Computed values

HSE06 run on GaN (gallium nitride), Ti incorporated on the Ga sublattice (Ti_Ga), charge 0, spin 1/2, about Cs symmetry, nucleus: Ga with 4 N at 1.93 to 1.95 Å, 3.23 Å from the atom with the most spin, mean of 2 alike finished: nuclear quadrupole coupling constant (NQCC) of gallium-69 = 3.08 MHz, η_EFG = 0.43, local spin population from Voronoi analysis = 0.006 electrons, s-orbital spin population in the atom's PAW sphere = 0.003 electrons, local p-channel spin population (PAW-sphere projection) = 0.003 electrons